First-principles data

r²SCAN+rVV10//rev-vdW-DF2 run on N,N'-dimethylacetamidinate adsorbates on the Al/Sc-terminated Al3Sc(111) surface, 1.16 nm² cell, Me-amd: N,N'-dimethylacetamidinate (remark: not checked against measurements; the surface itself rearranges; a forced packing, past saturation) finished: mean formation energy per adsorbate (4.3 per nm², against CH4(g), NH3(g) and H2(g)) = 4.42 eV
rev-vdW-DF2 run on Si-terminated Mo5Si3(110) with an adlayer of SiF, 1.01 nm² cell (remark: not checked against measurements; at best metastable in rev-vdW-DF2) finished: mean formation energy per adsorbate (10.9 per nm², against HF(g), SiH4(g) and H2(g)) = -1.30 eV, mean formation energy per adsorbate (12.9 per nm², against HF(g), SiH4(g) and H2(g)) = -1.14 eV
r²SCAN+rVV10//rev-vdW-DF2 run on Al-terminated Al3Ti(110) with an adlayer of CN, 1.4 nm² cell (remark: not checked against measurements; the surface itself rearranges; lies above a mixture of thinner and denser layers in rev-vdW-DF2) finished: mean formation energy per adsorbate (5.7 per nm², against CH4(g), NH3(g) and H2(g)) = 2.30 eV
r²SCAN+rVV10//rev-vdW-DF2 run on iridium (211) substrate carrying an adsorbed layer of atomic hydrogen, 1.09 nm² cell finished: mean formation energy per adsorbate (0.9 per nm², against H2(g)) = -0.92 eV, mean formation energy per adsorbate (5.5 per nm², against H2(g)) = -0.95 eV, mean formation energy per adsorbate (9.1 per nm², against H2(g)) = -0.81 eV, mean formation energy per adsorbate (11.0 per nm², against H2(g)) = -0.78 eV, mean formation energy per adsorbate (12.8 per nm², against H2(g)) = -0.72 eV, mean formation energy per adsorbate (14.6 per nm², against H2(g)) = -0.68 eV
RPBE//rev-vdW-DF2 run on layer of Cl adatoms on the Al-terminated (110) surface of Al3Ta, 1.4 nm² cell (remark: not checked against measurements) finished: mean formation energy per adsorbate (0.7 per nm², against Cl2(g)) = -2.24 eV, mean formation energy per adsorbate (2.9 per nm², against Cl2(g)) = -2.14 eV, mean formation energy per adsorbate (4.3 per nm², against Cl2(g)) = -2.09 eV
rev-vdW-DF2 run on an adlayer of OH on Si/Ti-terminated Ti5Si3(0001), 1.44 nm² cell (remark: not checked against measurements) finished: mean formation energy per adsorbate (2.1 per nm², against H2O(g) and H2(g)) = -2.34 eV, mean formation energy per adsorbate (4.2 per nm², against H2O(g) and H2(g)) = -1.78 eV, mean formation energy per adsorbate (6.3 per nm², against H2O(g) and H2(g)) = -1.51 eV
RPBE//rev-vdW-DF2 run on Si-terminated CoSi2(111) with an adlayer of CH3C, 1.12 nm² cell (remark: not checked against measurements; the surface itself rearranges) finished: mean formation energy per adsorbate (3.6 per nm², against CH4(g) and H2(g)) = 2.93 eV, mean formation energy per adsorbate (5.4 per nm², against CH4(g) and H2(g)) = 2.99 eV, mean formation energy per adsorbate (6.3 per nm², against CH4(g) and H2(g)) = 3.03 eV, mean formation energy per adsorbate (7.2 per nm², against CH4(g) and H2(g)) = 3.07 eV, mean formation energy per adsorbate (8.1 per nm², against CH4(g) and H2(g)) = 3.12 eV
rev-vdW-DF2 run on adlayer of atomic H on Al/Cu-terminated θ-CuAl2(101), 1.41 nm² cell (remark: not checked against measurements; lies above a mixture of thinner and denser layers in rev-vdW-DF2) finished: mean formation energy per adsorbate (8.5 per nm², against H2(g)) = -0.12 eV
optB88-vdW//rev-vdW-DF2 run on molybdenum (110) substrate carrying an adsorbed layer of atomic phosphorus, 1.12 nm² cell finished: mean formation energy per adsorbate (14.3 per nm², against PH3(g) and H2(g)) = -1.24 eV, mean formation energy per adsorbate (15.2 per nm², against PH3(g) and H2(g)) = -1.13 eV
RPBE//rev-vdW-DF2 run on SiH3 overlayer on ScSi(010) (mixed Sc/Si termination, c < a < b), 1.16 nm² cell (remark: not checked against measurements) finished: mean formation energy per adsorbate (0.9 per nm², against SiH4(g) and H2(g)) = -0.64 eV, mean formation energy per adsorbate (1.7 per nm², against SiH4(g) and H2(g)) = -0.47 eV, mean formation energy per adsorbate (2.6 per nm², against SiH4(g) and H2(g)) = -0.43 eV, mean formation energy per adsorbate (3.4 per nm², against SiH4(g) and H2(g)) = -0.45 eV, mean formation energy per adsorbate (4.3 per nm², against SiH4(g) and H2(g)) = -0.38 eV, mean formation energy per adsorbate (5.2 per nm², against SiH4(g) and H2(g)) = -0.29 eV
rev-vdW-DF2 run on pentane-2,4-dionate on the Rh(111) surface, 1.57 nm² cell, acac: acetylacetonate (remark: not checked against measurements; lies above a mixture of thinner and denser layers in rev-vdW-DF2) finished: mean formation energy per adsorbate (3.8 per nm², against CH4(g), H2O(g) and H2(g)) = 4.83 eV
r²SCAN+rVV10//rev-vdW-DF2 run on Si-terminated TaSi2(10-12) with an adlayer of NH, 1.53 nm² cell (remark: not checked against measurements; the surface itself rearranges) finished: mean formation energy per adsorbate (2.0 per nm², against NH3(g) and H2(g)) = -1.03 eV, mean formation energy per adsorbate (3.9 per nm², against NH3(g) and H2(g)) = -0.93 eV, mean formation energy per adsorbate (5.9 per nm², against NH3(g) and H2(g)) = -0.83 eV, mean formation energy per adsorbate (9.8 per nm², against NH3(g) and H2(g)) = -0.68 eV, mean formation energy per adsorbate (11.8 per nm², against NH3(g) and H2(g)) = -0.67 eV, mean formation energy per adsorbate (13.8 per nm², against NH3(g) and H2(g)) = -0.57 eV
optB88-vdW//rev-vdW-DF2 run on an adlayer of N(CH3)2 on N/Ti-terminated TiN(100), 1.07 nm² cell (remark: not checked against measurements; the surface itself rearranges; a forced packing, past saturation) finished: mean formation energy per adsorbate (7.5 per nm², against CH4(g), NH3(g) and H2(g)) = 2.57 eV
rev-vdW-DF2 run on adlayer of MoCp on Mo/Si-terminated tetragonal MoSi2(110), 1.25 nm² cell (remark: not checked against measurements) finished: mean formation energy per adsorbate (0.8 per nm², against Mo(s), CH4(g) and H2(g)) = 5.00 eV, mean formation energy per adsorbate (2.4 per nm², against Mo(s), CH4(g) and H2(g)) = 4.66 eV, mean formation energy per adsorbate (4.8 per nm², against Mo(s), CH4(g) and H2(g)) = 5.70 eV, mean formation energy per adsorbate (5.6 per nm², against Mo(s), CH4(g) and H2(g)) = 6.10 eV
optB88-vdW//rev-vdW-DF2 run on an adlayer of HCOO on Ru(0001), 1.02 nm² cell finished: mean formation energy per adsorbate (9.8 per nm², against H2O(g), CH4(g) and H2(g)) = 1.05 eV
RPBE//rev-vdW-DF2 run on CH3O adlayer on the Al/Ir-terminated IrAl(110) surface, 1.02 nm² cell (remark: not checked against measurements) finished: mean formation energy per adsorbate (1.0 per nm², against CH4(g), H2O(g) and H2(g)) = 1.14 eV, mean formation energy per adsorbate (2.9 per nm², against CH4(g), H2O(g) and H2(g)) = 1.14 eV, mean formation energy per adsorbate (3.9 per nm², against CH4(g), H2O(g) and H2(g)) = 1.21 eV, mean formation energy per adsorbate (5.9 per nm², against CH4(g), H2O(g) and H2(g)) = 1.27 eV
optB88-vdW//rev-vdW-DF2 run on adlayer of iPr-amd on Al/Co-terminated CoAl(110), 1.6 nm² cell, iPr-amd: N,N'-diisopropylacetamidinate (remark: not checked against measurements) finished: mean formation energy per adsorbate (1.3 per nm², against CH4(g), NH3(g) and H2(g)) = 5.00 eV, mean formation energy per adsorbate (1.9 per nm², against CH4(g), NH3(g) and H2(g)) = 5.19 eV
r²SCAN+rVV10//rev-vdW-DF2 run on Al(CH3) adsorbed on W(110), 1.14 nm² cell (remark: not checked against measurements; lies above a mixture of thinner and denser layers in rev-vdW-DF2) finished: mean formation energy per adsorbate (3.5 per nm², against Al(s), CH4(g) and H2(g)) = -1.06 eV
optB88-vdW//rev-vdW-DF2 run on adlayer of CH3O on the Si termination of C54-structured TiSi2(111), 1.36 nm² cell (remark: not checked against measurements; the surface itself rearranges; lies above a mixture of thinner and denser layers in rev-vdW-DF2) finished: mean formation energy per adsorbate (4.4 per nm², against CH4(g), H2O(g) and H2(g)) = -0.10 eV
rev-vdW-DF2 run on layer of adsorbed NH2 on β-Mo2N(001) with mixed Mo/N termination, 1.08 nm² cell (remark: not checked against measurements) finished: mean formation energy per adsorbate (0.9 per nm², against NH3(g) and H2(g)) = -1.06 eV, mean formation energy per adsorbate (3.7 per nm², against NH3(g) and H2(g)) = -1.08 eV, mean formation energy per adsorbate (5.6 per nm², against NH3(g) and H2(g)) = -1.07 eV, mean formation energy per adsorbate (6.5 per nm², against NH3(g) and H2(g)) = -1.03 eV, mean formation energy per adsorbate (7.4 per nm², against NH3(g) and H2(g)) = -1.01 eV, mean formation energy per adsorbate (9.3 per nm², against NH3(g) and H2(g)) = -0.89 eV
RPBE//rev-vdW-DF2 run on an adlayer of atomic I on Co/Si-terminated CoSi(100), 1.17 nm² cell (remark: not checked against measurements; at best metastable in rev-vdW-DF2) finished: mean formation energy per adsorbate (7.7 per nm², against I2(g)) = -0.54 eV
rev-vdW-DF2 run on an adlayer of (CH3)3CN on Si-terminated NbSi2(10-12), 1.53 nm² cell (remark: not checked against measurements; the surface itself rearranges; at best metastable in rev-vdW-DF2; may be far too high, as forms that rebuild the surface were set aside) finished: mean formation energy per adsorbate (5.2 per nm², against CH4(g), NH3(g) and H2(g)) = 3.64 eV
RPBE//rev-vdW-DF2 run on adlayer of NH on Al-terminated γ-TiAl(110), 1.37 nm² cell (remark: not checked against measurements; the surface itself rearranges; may be far too high, as forms that rebuild the surface were set aside) finished: mean formation energy per adsorbate (15.3 per nm², against NH3(g) and H2(g)) = -0.23 eV
r²SCAN+rVV10//rev-vdW-DF2 run on layer of N(CH3)2 adsorbed on the silicon-terminated (021) face of ZrSi2 (indexed with c < a < b), 0.92 nm² cell (remark: not checked against measurements; the surface itself rearranges; a forced packing, past saturation; may be far too high, as forms that rebuild the surface were set aside) finished: mean formation energy per adsorbate (7.6 per nm², against CH4(g), NH3(g) and H2(g)) = 2.59 eV